{"formula": "Cu2CdSnTe3S", "sg": "Cm", "xc": "r²SCAN+rVV10", "V/N [Å^3/atom]": 27.3}
{"formula": "yttrium indium sulfide YInS3", "sg": "No. 62", "xc": "HSE", "calculated energy gap [eV]": 2.60}
{"formula": "NiGaAl", "sg": "F-43m", "xc": "GGA-PBEsol", "G [GPa]": 48, "tensile modulus [GPa]": 128}
{"formula": "magnesium pyrovanadate", "sg": "No. 15", "xc": "r²SCAN+rVV10", "formation energy per atom [eV/atom]": -2.81, "experiment": "Mg2V2O7 (triclinic, P-1): formation enthalpy -2835.9 kJ/mol (298 K)"}